DFT results

When an In atom (bonded to 5 O at 2.02 to 2.29 Å) in a-InZnO (In:Zn = 1:1) (melt-quench model no. 5, without defects) is calculated with r2SCAN (remark: such values missed their lab check, which had only other elements; a learned potential made the glass), the C_Q (e²qQ/h) of ¹¹⁵In is -299 MHz and the η (EFG) is 0.18.
When a complex of a P dopant on a Te site and an Ag dopant on a Cd site in zinc-blende cadmium(II) telluride (charge -1, C3v symmetry, local vibrational mode: the 2nd highest of 2) is calculated with r2SCAN, the fraction of the mode's kinetic energy localized on the defect's P atom is 0.84, the fractional contribution to the kinetic energy of the mode from one silver atom located 2.52 Å from the defect phosphorus is 0.05, the greater of the fractional contributions to the mode kinetic energy from the 2 Cd neighbours 2.53 Å away from the P of the defect is 0.04, the lower of the kinetic energy distribution (KED) fractions for the 2 cadmium atoms 2.53 Å from the defect's phosphorus is 0.04, the mode KE fraction on one Cd (2.52 Å from defect P) is 0.02 and the angular deviation from ⟨111⟩ of the motion of the phosphorus atom in the defect is 7 deg.
When Hf on Ru's site in amorphous Ru80P20 (mean over sites) is calculated with r2SCAN (remark: a learned potential made the glass), the Bader charge on the Hf atom is 1.67 e, the volume enclosed by the zero-flux surfaces around Hf is 11.9 Å3, the atomic magnetic moment of Hf is 0 μ_B and the distance between Hf and the closest atom is 2.62 Å.
When an isolated Re adatom on the clean (001) surface of tetragonal β-Mo2N-type W2N is calculated with rev-vdW-DF2 (remark: the same calculation in r2SCAN+rVV10 missed its lab check on barriers; the adatom is metastable, as it's lower once it enters or rearranges the surface; functionals disagree on its spin; the surface is metastable, as it has a lower form), the surface migration energy by the hopping mechanism, easiest direction is 1.416 eV.
When a Pd dopant on a Zr site in monoclinic zirconium oxide (charge -1, spin 1/2, about C1 symmetry, nucleus: O with 1 Pd at 1.97 Å and 2 Zr at 2.03 to 2.13 Å, 1.97 Å from the atom with the most spin) is calculated with HSE06, the net p-electron spin within the atom's projector augmented-wave sphere is 0.013 electrons.
We ran ωB97M-V/SMD//B3LYP-D4 on the second transition state in the aqueous cleavage of the Si-Si bond of Si(OH)F-Si on an edge of a ten-atom cage cut from silicon and capped with H, as on a (100) face (a cluster model of silicon) by NH2O⁻ (3 further explicit waters, etchant at 1 mol/L, associative path; at this point: Si-Si breaks) and found that its Si-Si Wiberg bond order (bond to the leaving group) is 0.33, its intrinsic atomic orbital (IAO) charge on the Si center is 1.48 e and its intrinsic atomic orbital (IAO) charge of the departing silicon is -0.33 e.
When 4H-SiC (space group P6₃mc) in which V replaces 2.78% of the Si atoms (1.3×10²¹ cm⁻³) (charge-neutral periodic doping, quasicubic site bonded to 4 carbon atoms, cell fixed to the undoped r2SCAN lattice, dopant site symmetry m, no spin-orbit interaction) is calculated with HSE06 on r2SCAN geometries (remark: not checked against measurements; another form is close in energy, and other methods may prefer it), the band center of the majority-spin V d impurity band in the conduction band relative to E_VBM is 3.71 eV, the lower edge of the majority-spin V d band in the conduction band relative to the VBM is 3.38 eV, the maximum energy of the majority-spin V d-like conduction-band resonance above E_VBM is 4.23 eV, the majority-channel occupation of the conduction-band V d level is 0.0 % and the V-projected weight of the spin-majority V d states in the conduction band is 45 %.
We ran r2SCAN on an ordered alloy formed by replacing 1 out of every 16 Mo atoms with Cr in molybdenum (Mo) in Im-3m, cubic (neutral Mo15Cr supercell, space group Pm-3m, uniaxial tension along [100], transverse stresses relaxed) (remark: run without spin, though a magnetic state lies lower at the highest stress) and found that its strain energy at 1% tensile strain is 2.0 meV per atom, its strain energy at 2.5% tensile strain is 12.0 meV per atom, its strain energy at 5% tensile strain is 45.2 meV per atom, its strain energy at 7.5% tensile strain is 94.9 meV per atom, its strain energy at 10% tensile strain is 156.6 meV per atom and its strain energy at 11.2% tensile strain is 190.3 meV per atom.
We ran HSE06 on a complex of a Lu dopant on a Hf site and a F dopant on an O site in baddeleyite-type hafnium dioxide (charge -1, spin 1/2, on the O site with 3 Hf at a mean 2.08 Å, about C1 symmetry, nucleus: O with 4 Hf at 2.12 to 2.29 Å, 2.13 Å from the atom with the most spin) and found that its smallest-magnitude principal value of the ¹⁷O hyperfine tensor is 2.24 MHz, its ¹⁷O HFC principal value Aii (second largest in magnitude) is 3.55 MHz, its ¹⁷O principal hyperfine coupling constant (largest in magnitude) is -18.5 MHz and its core-polarisation term of the isotropic ¹⁷O HFCC is 4.16 MHz.
When an O vacancy near the o-HfO2(100)/a-SiO2 interface (distance from interface 2 into o-HfO2: 0.3 Å, site bonded to 2 hafnium and 1 silicon atoms) is calculated with HSE06 (remark: one site in one model; this method missed its lab check), the CTL (0/-1) relative to the o-HfO2 VBM is 5.20 eV, the ε(0/-1) below the CBM of orthorhombic HfO2 is 0.83 eV, the (0/-1) charge transition level above the VBM of amorphous SiO2 is 5.62 eV, the E_CBM(a-SiO2) − ε(0/-1) is 1.85 eV, the CTL (-1/-2) relative to the o-HfO2 VBM is 5.53 eV and the ε(-1/-2) below the CBM of orthorhombic HfO2 is 0.50 eV.
When a Zn atom (with a share of the trapped electrons; neighbours O at 1.99, 2.10 and 2.35 Å; nearest metal Ga at 2.37 Å; 3.24 Å from the defect) at an O vacancy holding one H (charge -1; as H on metal; the missing O was bonded to 2 Ga and 2 Zn; nearest metals Ga at 1.6 Å, Ga at 2.1 Å, Zn at 2.4 Å, Zn at 3.3 Å and Zn at 3.4 Å) in a-GaZnO (Ga:Zn = 2:1) is calculated with r2SCAN (remark: a learned potential made the glass; metals trap two of the electrons; includes a lasting rearrangement of the glass), the excess s-electron population in the atomic sphere over that of the same atom in the absence of the defect is 0.15.
We ran PBEsol ΔSCF on HSE06 geometries on an O atom (bonded to 1 H at 0.97 Å and 2 In at 2.10 to 2.22 Å; bonded to the added H; 3.0 Å into the amorphous In2O3 from the interface) at Al on In's site with added H (charge +1; 3.5 Å into the amorphous In2O3 from the interface) in a stack of amorphous HfO2 film on amorphous In2O3 (remark: atoms' shifts narrowly missed their lab check; one small model of the interface; includes a wider rearrangement of the stack) and found that its O 1s binding energy shift relative to the average inside the defect-free amorphous In2O3 is 1.20 eV, its initial-state (IS) core-level shift ΔEIS of O 1s, with the mean binding energy inside the defect-free amorphous In2O3 taken as zero is 0.35 eV and its core-hole relaxation contribution to the O 1s chemical shift vs. the defect-free a-In2O3 interior average is 0.85 eV.